## clean TiN(100), surface Ti atom (bonded to 5 N, and to Ru of the adsorbate; 0.1 Å above the adsorbate-free surface's top heavy atom) beside the adsorbed product of the step Ru(dmbd)(CO)3 → Ru(dmbd)(CO)2* + CO* (dmbd = 2,3-dimethylbutadiene), 0.86 nm⁻² coverage
r²SCAN+rVV10 results
remark: the product may have lower forms
distance from Ti to its nearest bonded N neighbour: 2.11 Å
Ti-N bond length (max): 2.24 Å
Ti(surface)-Ru(adsorbate) bond distance: 2.76 Å